HSE06 hybrid DFT predicts that an interstitial Cl atom (Cl$_{i}$) in cuprite Cu$_2$O (remark: this charge state isn't settled) has a r$_{min}$(Cl–Cu), charge state q = +1 of 2.20 Å.